amorphous In-Ga-Zn oxide (In:Ga:Zn = 5:1:3), In atom (neighbours O at 2.05, 2.13, 2.20, 2.21 and 2.37 Å; H at 2.20 Å; nearest metal In at 3.09 Å; 2.2 Å from the defect) at interstitial H (charge 0; as H on metal; nearest metals Zn at 1.7 Å, In at 2.2 Å, Zn at 2.6 Å, Ga at 3.0 Å and Ga at 3.2 Å)
functional: r2SCAN
remark: a learned potential made the glass; the structure isn't a minimum in HSE06; this method's Ga and In couplings were 30 to 70% too small in two measured radicals; the isotropic part lacks core polarization; this form is never the stable one in HSE06
isotropic hyperfine constant A_iso of ¹¹⁵In: -125 MHz
principal value of A(¹¹⁵In) with the smallest magnitude: -107 MHz
second-strongest principal hyperfine coupling to the indium-115 nucleus: -133 MHz
principal value of A(¹¹⁵In) with the largest magnitude: -134 MHz

fluorite CaF₂, arsenic interstitial (Asᵢ), in the lowest-lying minimum on its diffusion path
functional: r2SCAN
remark: a rival form or path lies close; not checked against measurements
lowest eigenvalue of the elastic dipole tensor in charge state -1, with the Fermi level at the VBM (positive for lattice expansion): 14.8 eV
intermediate principal value of the elastic dipole tensor (positive = expansive) for charge state -1, Fermi level at the VBM: 15.9 eV
largest principal elastic dipole component, q = -1, Fermi level referenced to and set at the VBM (positive sign for lattice dilation): 31.9 eV

L12 Al₃Sc, niobium replacing aluminum (Nb_Al)
functional: r2SCAN
remark: not checked against measurements
lowest eigenvalue of the elastic dipole tensor (positive for lattice expansion): 2.6 eV
intermediate eigenvalue of the elastic dipole tensor (positive for lattice expansion): 2.6 eV
largest principal value of the elastic dipole tensor (positive for lattice expansion): 8.1 eV

CO(a) → C(a) + O(a) step on an Al₃Ta(110) slab with Al termination
functional: optB88-vdW//rev-vdW-DF2
remark: the same calculation in rev-vdW-DF2 missed its lab check
E_TS − E_IS, with the adsorbed reactant as initial state: 0.67 eV
transition-state energy relative to the gas-phase reactant: -0.24 eV

reaction H2* + Cl* → HCl* + H* on Ru/Si-terminated CsCl-type RuSi(110)
functional: r2SCAN+rVV10//rev-vdW-DF2
remark: the same calculation in rev-vdW-DF2 missed its lab check
activation barrier with respect to the separately adsorbed reactants: 0.84 eV

4-layer MoS₂ with AbA BcB AbA BcB stacking, stacking listed bottom to top, anions in uppercase
functional: r2SCAN+rVV10
remark: not checked against measurements
mean on-site electrostatic potential of layer 2 with respect to that of layer 1 (layers labeled from the bottom): -45.6 mV
net electron transfer from layer 1 to the overlying layer 2: 1.68 ×10¹² cm⁻²
mean on-site electrostatic potential of layer 3 with respect to that of layer 2 (layers labeled from the bottom): 54.1 mV
net electron transfer from layer 2 to the overlying layer 3: -1.80 ×10¹² cm⁻²
mean on-site electrostatic potential of layer 4 with respect to that of layer 3 (layers labeled from the bottom): -61.5 mV
net electron transfer from layer 3 to the overlying layer 4: 1.80 ×10¹² cm⁻²

one Cl atom filling a single Mo vacancy 5.0 Å beneath the Si-terminated (112) facet of tetragonal-phase MoSi₂, Cl moves off-site on relaxation
functional: BEEF-vdW on rescaled rev-vdW-DF2 geometries
remark: the same calculation in rev-vdW-DF2 missed its lab check on pure metals
formation energy of substitutional Cl on the Mo site relative to HCl(g) − 1/2 H₂(g) and Mo(s): 6.91 eV

single cobalt atom on the (111) face of copper
functional: r2SCAN+rVV10
remark: this method missed its lab check on metal adatoms
adsorption energy referenced to the isolated gas-phase atom (negative if bound): -3.142 eV

a-InGaZnO (In:Ga:Zn = 2:1:1), O atom (bonded to 4 In; 2.46 Å from the defect) at interstitial H (charge -1; as a hydroxyl; nearest metals Zn at 2.3 Å, In at 2.6 Å, In at 2.7 Å, In at 3.0 Å and In at 3.0 Å)
functional: r2SCAN
remark: not checked against measurements; a learned potential made the glass; it may ionize in a larger cell; metals trap two of the electrons, and in HSE06 such forms are almost never as stable as charge +1; without the cell's charged background, about 0.2 eV higher per unit of positive charge; with the core hole its sign may differ
initial-state chemical shift of the O 1s binding energy from its mean in the defect-free film: -0.34 eV
initial-state O 1s core-level binding energy shift relative to the same atom in the defect-free structure: -0.21 eV

Si(100)-(2×1), with one H on each dimer atom, etch step (*Si)2Si(OH)2 + H2O2(g) → (*Si)Si(OH)3 + *Si(OH) (H2O2 breaking the Si-Si back bond; once the site has reacted with 1 H2O), 1.18 nm² cell
functional: RPBE//r2SCAN+rVV10
remark: not checked against measurements
reaction energy from the separated reactants to the product: -3.78 eV

amorphous HfO₂ with 6.7×10¹⁴ OH/cm², reaction O-H* + Hf(MeCp)2Me(OMe) → O-Hf(MeCp)2Me* + MeOH (Hf(MeCp)2Me(OMe) = methoxo(methyl)bis(methylcyclopentadienyl)hafnium) at a full inhibitor layer of trimethoxy(propyl)silane (bound by Si(nPr)(OMe)3 + H* → SiC5H13O2* + CH4O; 2.5 per nm²), 1.19 nm² surface unit cell
functional: rev-vdW-DF2//r2SCAN+rVV10
remark: not checked against measurements; a structure isn't fully relaxed; from a constrained structure, not a true saddle; one patch of a glass that a learned potential made
transition-state energy relative to the separated reactants: 4.17 eV
E_TS − E_IS, with the adsorbed state as initial state (IS): 4.89 eV
ΔE_TS = E_TS(with inhibitor) − E_TS(without inhibitor), best site on each surface: 4.66 eV

indium gallium oxide (amorphous, 3 In per 1 Ga), O atom (bonded to 2 In and 1 Ga at 1.83 to 2.18 Å), defect-free, melt-quenched sample 1
functional: r2SCAN
remark: such values missed their lab check; a learned potential made the glass
¹⁷O quadrupolar coupling constant C_Q: 4.51 MHz
EFG asymmetry parameter η: 0.53

bilayer of α-In2Se3-type Ga2Se3 (fourfold side down) on α-In2Se3-type Ga2Se3 (fourfold side up) sliding from AcBbA BcCaB to AcBbA CaAbC stacking, stacking listed bottom to top, anions in uppercase
functional: optB86b-vdW
remark: the same calculation in r2SCAN+rVV10 missed its lab check; sensitive to the choice of valence shells
shear domain wall width (Frenkel-Kontorova model): 3.77 nm

amorphous In-Zn oxide (In:Zn = 1:1), Zn atom (bonded to 4 O; 3.79 Å from the defect) at an O vacancy (charge 0; the missing O was bonded to 2 In and 1 Zn; nearest metals In at 1.7 Å, Zn at 2.0 Å, In at 2.2 Å, In at 3.1 Å and Zn at 3.8 Å)
functional: HSE06 on r2SCAN geometries
remark: such values missed their lab check; a learned potential made the glass
⁶⁷Zn quadrupolar coupling constant C_Q: 20.2 MHz

atomic B on the stepped Mo(321) surface, 1.8 B atoms/nm², most stable site
functional: rev-vdW-DF2
largest shift in a host atom's position: 0.14 Å
energy penalty for host lattice deformation: 0.20 eV

reaction Al(CH3CH(CH2)CH3)3(g) + Rh(CH2CHCH2)(CO)2(g) → RhAl(s) + 3 CH3C(CH2)CH3(g) + 1/2 CH3CHCH2(g) + 1/2 CH2CCH2(g) + 2 CO(g) + 3/2 H2(g)
functional: rev-vdW-DF2
remark: this method missed its lab check, putting depositions too far uphill
ΔE_rxn (electronic): 1.53 eV
Gibbs free energy change at 200 °C for gaseous reactants and products each at 1 bar: -2.80 eV
Gibbs free energy change at 300 °C for gaseous reactants and products each at 1 bar: -3.58 eV
Gibbs free energy change at 400 °C for gaseous reactants and products each at 1 bar: -4.36 eV